* ZnNb6Te8 [P-3, trigonal]: r2SCAN shortest Nb–Te bond length 2.79 Å, shortest Zn–Te bond length 3.45 Å
* VAgAu4 [Pmmm]: r2SCAN size of the spin moment per vanadium atom with spin-orbit interaction included 2.31 μ_B
* Li2Sr5Cl12 [C2/m]: r²SCAN+rVV10 atomic volume 26.9 Å3/atom
* NbIrCuIn [F-43m]: r2SCAN DOS effective mass md* of the conduction band 2.6 m_0, effective density of states in the conduction band at 300 K 1e+20 per cm³, spacing of the two lowest CBs 0.07 eV, hole mass 1.1 m_0, m*_DOS,h 4.7 m_0, effective density of states in the valence band at 300 K 2.5e+20 per cm³
* Y2MgRh2 [Immm]: r2SCAN calculated Eg 0.00 eV
* TiNi6Ga [P4/mmm, tetragonal]: r2SCAN Ti 3d electron count per atom (filled states) 3.0, band center ε_3d − EF of occupied Ti states -2.74 eV, Ni 3d electron count per atom (filled states) 8.9, band center ε_3d − EF of occupied Ni states -2.01 eV, Ga 4s electron count per atom (filled states) 1.3, band center ε_4s − EF of occupied Ga states -7.51 eV
* Y3ZnN [Pm-3m, cubic]: r2SCAN bulk modulus B 87 GPa
* Cs2Li2PuTe4 [C2/m, monoclinic]: r²SCAN+rVV10 size of the Li NMR quadrupolar coupling CQ 0.027 MHz, highest-frequency Li NQR line 0.015 MHz
* Hg2SnSiAs4 [I-4, tetragonal]: HSE06 calculated Eg 0.00 eV
* HfZrS [C2/m, monoclinic]: r2SCAN formation energy -1.19 eV atom⁻¹
* ThSiSe [I4/mmm, tetragonal]: r2SCAN main component Vzz of the EFG tensor at Th 8.97 ×10²¹ V/m², asymmetry parameter of the electric field gradient at Th 0.00, size of the Th NMR quadrupolar coupling CQ 674 MHz, highest-frequency Th NQR line 202 MHz, main component Vzz of the EFG tensor at Si -8.05 ×10²¹ V/m², asymmetry parameter of the electric field gradient at Si 0.54
* Cu3Au12Al [P4/mmm, tetragonal]: r2SCAN formation energy -0.06 eV atom⁻¹
* SrC2-II [C2/c]: r2SCAN DOS effective mass md* of the conduction band 0.60 m_0, effective density of states in the conduction band at 300 K 1.2e+19 per cm³, spacing of the two lowest CBs 3.03 eV, hole mass 4.1 m_0, m*_DOS,h 7.8 m_0, effective density of states in the valence band at 300 K 5.5e+20 per cm³
* C6H20N3O8P [P21]: r²SCAN+rVV10 DOS effective mass md* of the conduction band 13 m_0, effective density of states in the conduction band at 300 K 1.2e+21 per cm³, spacing of the two lowest CBs 0.00 eV, hole mass 50 m_0, m*_DOS,h 17 m_0, effective density of states in the valence band at 300 K 1.7e+21 per cm³
* Ti2Ga3Al4 [C2/m, monoclinic]: r2SCAN interband ε2 at 3 eV 23, interband ε2 at 5 eV 14
* Fe6RhIr3 [P21/m, monoclinic]: r2SCAN closest Fe–Fe contact distance 2.53 Å, shortest Fe–Ir bond length 2.54 Å, shortest Fe–Rh bond length 2.56 Å
* SnF4 (tin(IV) fluoride) [I41/amd, tetragonal]: r²SCAN shifted to the HSE06 gap no(589 nm) 1.58, refractive index along the c axis at 589 nm 1.55
* Ca2Rh3Sb [R-3m, rhombohedral]: r2SCAN R(450 nm) 52 %, R(550 nm) 60 %, R(633 nm) 65 %, R(650 nm) 66 %
* KFeP [P4/nmm, tetragonal]: r²SCAN+rVV10 average K Bader charge 0.58 e, average Fe Bader charge 0.57 e, average P Bader charge -1.15 e
* VO2F [P212121]: r2SCAN effective hole mass parallel to b 1.1 m_0, hole effective mass along c 13 m_0, effective mass of holes in the a direction 18 m_0
* Ti4SnGeN2 [P-6m2, hexagonal]: r2SCAN Ge 4s electron count per atom (filled states) 1.5, band center ε_4s − EF of occupied Ge states -9.09 eV, Ge 4p electron count per atom (filled states) 2.9, band center ε_4p − EF of occupied Ge states -3.55 eV, N 2p electron count per atom (filled states) 4.1, band center ε_2p − EF of occupied N states -5.72 eV
* PdIn6 [P4/mmm, tetragonal]: r2SCAN resistivity–mean free path product along the worst axis 11.2 ×10⁻¹⁶ Ω m²
* LiYCoF6 [P42nm, tetragonal]: r²SCAN+U Co magnetic moment 2.65 μ_B
* Sr2RhPdIn4 [Amm2, orthorhombic]: r2SCAN formation energy -0.65 eV atom⁻¹